Ru₆₀Al₁₅N₂₅ as a non-crystalline solid, liquid-quenched by PBEsol (remark: its elements have begun to separate, so it may depend on the cell's size; a learned potential made the glass) => representative Al-to-nearest-Al distance 2.84 angstrom, typical nearest-neighbour distance from Al to N 1.91 angstrom, typical nearest-neighbour distance from Al to Ru 2.54 angstrom, representative N-to-nearest-N distance 2.72 angstrom, typical nearest-neighbour distance from N to Ru 1.96 angstrom, representative Ru-to-nearest-Ru distance 2.56 angstrom